At the DFT-PBEsol level, the (010) surface of In3Al2As4Sb (Cm) (8.5 Å film) shows a calculated smallest valence-to-conduction band gap at the same k-point of 1.168 eV. According to SevenNet-0 (machine-learned potential), a neutral oxygen monovacancy (site 3 of 4) in ordered Hf0.5Zr0.5O2 (Pmmn) (pure-element reservoirs, 48-atom supercell) has an energy of formation of 5.17 eV. According to DFT-r2SCAN, the (11-20) surface of Lu (P63/mmc) (5.2 Å film) has a mean nearest-neighbour distance of 3.277 Å, a z_max − z_min of the slab's atomic positions of 3.347 Å and a minimum nearest-neighbour distance of 3.277 Å. At the HSE06@PBE level, Ga2AlAs3(100) surface (Imm2) (film thickness 6.1 Å) shows an E_vac − E_CBM of 4.57 eV. At the MACE-MPA-0 (machine-learned potential) level, InGa3PSb3 (Pm) shows a bulk elastic modulus of 49 GPa. At the DFT-HSE06 level, a sheet of BiSbTe3 (C2/m) (1 layer) shows an E_vac − E_CBM of 4.17 eV. According to DFT-PBE, a neutral nitrogen monovacancy (next to 4 Ti and 2 Zr) in ordered Zr0.5Ti0.5N (P4/mmm) (pure-element reservoirs, 32-atom supercell) has an energy of formation of 2.50 eV. According to DFT-PBE, a bromine dopant on a chlorine site (next to 2 Li and 4 Na) in Na4Li2MnCl8 (I4/mmm) (site fraction 1/16) has a total spin magnetic moment of the cell of 10 μ_B and a largest local spin magnetic moment μ_spin of 4.373 μ_B. According to HSE06@PBE, a (110) film of HgTe (about 12 Å thick, with Se for the outermost Te) has a calculated smallest valence-to-conduction band gap at the same k-point of 0.717 eV. According to DFT-PBEsol, ordered Sn0.25Si0.75C(11-20) surface (P3m1) (film thickness 6.4 Å) has an ionization energy of 5.32 eV. According to WC, a sheet of Hf4Se3S5 (remark: doubtful: it includes the strain energy of another functional's geometry) has an enthalpy of mixing from the two-dimensional end members HfSe2 and HfS2 of the same structure type of 0.691 meV per atom. At the DFT (LDA) level, an atomically thin sheet of ordered Bi2S0.5Se2.5 (C2/m) (layer number N = 1) shows an ionization energy of 6.12 eV. According to DFT (LDA), the (11-20) surface of TiTaNbC3 (P3m1) (7.7 Å film) has a work function of 4.16 eV. According to HSE06@PBE, anticotunnite Na2S(001) surface (film thickness 8.3 Å) has an E_vac − E_CBM of 1.70 eV. According to DFT-PBEsol, PbSnSSe(11-20) surface (R3m) (film thickness 8.5 Å) has an E_vac − E_CBM of 3.56 eV. According to DFT-r2SCAN, a silicon dopant on a gallium site (3-fold site) in Ga3Al3N3As2P (P31m) (site fraction 1/9) has a DOS near EF (about ±0.4 eV) of 0.105 states/eV per atom. At the DFT-r2SCAN level, ZrCuSiP(100) surface (P4/nmm) (film thickness 3.6 Å) shows a DOS near EF (about ±0.2 eV) of 0.352 states/eV per atom. At the DFT (LDA) level, a sheet of HfTiSe4 (C2/m) (1 layer) (remark: doubtful) shows a DOS near EF (about ±0.2 eV) of 0.188 states/eV per atom. According to WC, SrBiSbO6 (P312) has a Debye temperature from elastic constants of 338.1 K. According to SevenNet-0 (machine-learned potential), neutral antisite antimony on the gallium sublattice (site 1 of 4) in Ga4AlAs4Sb (P1) (pure-element reservoirs, 30-atom supercell) has an energy of formation of 1.28 eV. At the PET-OMat-S (machine-learned potential) level, neutral antisite titanium on the nickel sublattice in TiNiSi2 (Pmmn) (pure-element reservoirs, 32-atom supercell) shows an energy of formation of 0.62 eV. At the MACE-MPA-0 (machine-learned potential) level, BeGa2Ti3 (P-3m1) shows a highest zone-center phonon frequency of the computed cell of 374.5 cm^-1. At the DFT-r2SCAN level, Ag substituting for Mg in MgCr2O4 (I41/amd) (1 in 4) (remark: doubtful) shows a total spin magnetic moment of the cell of 0.000 μ_B and a largest local spin magnetic moment μ_spin of 2.809 μ_B. At the DFT-r2SCAN level, Nb2WCN2 (P3m1) (remark: doubtful: it includes the strain energy of another functional's geometry) shows an E_f of -0.89 eV per atom.